Calculated properties

[r²SCAN] GaTi2Ge3 (C222): ΔEf = -0.38 eV atom⁻¹
[r²SCAN+rVV10] Bi2Pt2Sr (P2_1/m): ΔEf = -0.62 eV atom⁻¹
[r²SCAN+rVV10] Nb3Te4 (P6_3/m): ΔEf = -0.56 eV atom⁻¹
[r²SCAN+rVV10] sulfuryl fluoride (P4_12_12): ΔEf = -1.67 eV atom⁻¹
[r²SCAN] CuHfGeAs (P4/nmm): ΔEf = -0.56 eV atom⁻¹
[r²SCAN] ZnCoZr (Imma): ΔEf = -0.24 eV atom⁻¹
[r²SCAN] Ta2Ba3O8 (R-3m): ΔEf = -3.23 eV atom⁻¹
[r²SCAN] MnYSi (Pnma): ΔEf = -0.66 eV atom⁻¹
[r²SCAN] Y2Ga7 (C2/m): ΔEf = -0.43 eV atom⁻¹
[r²SCAN] Al6Y4O15 (C2/c): ΔEf = -3.42 eV atom⁻¹
[r²SCAN] ZnO (F-43m): ΔEf = -1.63 eV atom⁻¹ [experiment: ZnO (zincite, P63mc): formation enthalpy -348.3 kJ/mol (298 K)]
[r²SCAN] Ga4SnO8 (C2/m): ΔEf = -2.03 eV atom⁻¹